m-phase Hf0.5Zr0.5O2 (P21/c) containing barium at 3.12% and tantalum at 6.25% of all cations, stress-free, Zr15Hf14Ta2BaO64 SQS supercell, one configuration / r²SCAN+rVV10 / effective coordination number of Ta 6.7 / mean bond length of Ta 2.047 Å / effective coordination number of Hf 6.7 / mean bond length of Hf 2.128 Å / effective coordination number of Zr 6.7 / mean bond length of Zr 2.142 Å